{"formula": "the reaction COOH* → CO2* + H* on Si-terminated tetragonal MoSi2(112)", "xc": "RPBE//rev-vdW-DF2", "remark": "not checked against measurements", "reaction energy at infinite separation of the adsorbed species [eV]": -0.83}
{"formula": "amorphous InGaZnO4", "case": "O atom (bonded to 1 In, 1 Ga and 2 Zn; 3.23 Å from the defect) at interstitial H (charge -1; as H on metal; nearest metals Ga at 1.6 Å, Zn at 1.8 Å, Zn at 2.9 Å, Ga at 3.1 Å and Zn at 3.5 Å)", "xc": "HSE06 on r²SCAN geometries", "remark": "such values missed their lab check; a learned potential made the glass; usually not the lowest form at this charge; includes a lasting rearrangement of the glass", "¹⁷O C_Q [MHz]": -3.07}
{"formula": "dissociative electron attachment to gas-phase RuHCl2 yielding RuHCl⁻ + Cl", "xc": "ωB97M-V//ωB97X-D3(BJ)", "remark": "not checked against measurements", "thermodynamic threshold energy at 0 K [eV]": 1.45}
{"formula": "H2O adsorbed on GaN(10-10), with one F on each top Ga and one H on each top N", "case": "coverage 1.01 per nm², intact", "xc": "r²SCAN+rVV10", "shortest N-H···O hydrogen bond length, from surface H to acceptor O [Å]": 2.07, "largest Δr(O–H) upon adsorption [Å]": 0.007}